formula; symmetry; system; theory; remark; result
CuAl; C2/m; off-center F on Al's site, the 4i Al site whose nearest neighbor is Cu at 2.43 Å, cell with β = 125°; RPBE; not checked against measurements; "E_f − E_f,min for F sites, Cu-rich limit bounded by zero native defect formation energy 0.65 eV; E_f − E_f,min for F sites, Al-rich limit bounded by zero native defect formation energy 1.44 eV; E_f − E_f,min for F sites at mid-range chemical potentials 1.04 eV"
Mo; Im3̄m; F interstitial (Fᵢ); RPBE; not checked against measurements; ΔEf relative to the most stable F site 0.51 eV
CoSi; P213; off-center F on Co's site; PBEsol; not checked against measurements; "E_f − E_f,min for F sites, Co-rich limit bounded by zero native defect formation energy 1.15 eV; E_f − E_f,min for F sites, Si-rich limit bounded by zero native defect formation energy 0.00 eV; E_f − E_f,min for F sites at mid-range chemical potentials 0.00 eV"